According to r2SCAN+rVV10 with independent particles and HSE06's gap, at 150 nm, rhombohedral AlAcF6 (R-3m) (gap: HSE06, wavelength: 150, thickness: 500) has a refractive index at 150 nm (for photon energies below the direct gap) of 1.68 and an optical birefringence at λ = 150 nm (provided ħω is below the direct bandgap) of 0.027.